At the r2SCAN on r2SCAN+rVV10 geometries level, a surface Hf atom (bonded to 5 F and 2 O, and to C of the adsorbate; 0.8 Å below the adsorbate-free surface's top heavy atom) beside intact adsorbed MgCp2 on fluorinated (-111) face of monoclinic-phase HfO2 carrying 18.3 fluorine atoms per square nanometer (coverage 0.76 per nm²) (remark: the surface is metastable, as it has a lower form; partly dissociated, with a bond stretched by over 18%; a bond of the surface opens; less sure, as electrons probably drifted into a level that the hole pulls down) shows a final-state Bader charge of Hf, including the core-hole charge of 2.70 e.